## Li2NbO3 (space group Immm)
r2SCAN results
magnetic moment per atom: 0.00 μ_B/atom

## La3Nd2Sn4 (space group P21/c)
r2SCAN+rVV10 results
remark: 4f moments left out; the magnetic order is undecided
magnetic moment per atom: 0.07 μ_B/atom

## Mg3HgTe4 (space group I-42m)
r2SCAN+rVV10 results
magnetic moment per atom: 0.00 μ_B/atom

## CN2Ti3 (space group Immm)
r2SCAN results
magnetic moment per atom: 0.00 μ_B/atom

## Ni2PrSi2 (space group I4/mmm)
r2SCAN results
remark: 4f moments left out
magnetic moment per atom: 0.00 μ_B/atom

## Ga3Ho (space group P63/mmc)
r2SCAN results
remark: 4f moments left out
magnetic moment per atom: 0.00 μ_B/atom

## LuBi2O4I (space group P4/mmm)
r2SCAN results
magnetic moment per atom: 0.00 μ_B/atom

## AgInTe3Zn (space group Cm)
r2SCAN results
magnetic moment per atom: 0.00 μ_B/atom

## Br5K2Nd (space group Pnma)
r2SCAN+rVV10 results
remark: 4f moments left out
magnetic moment per atom: 0.00 μ_B/atom

## C2Mo3 (space group R-3c)
r2SCAN results
magnetic moment per atom: 0.00 μ_B/atom

## Cr3Ir7 (space group Amm2)
r2SCAN results
magnetic moment per atom: 0.00 μ_B/atom

## Cd3HgTe12Zn8 (space group P1)
HSEsol results
magnetic moment per atom: 0.00 μ_B/atom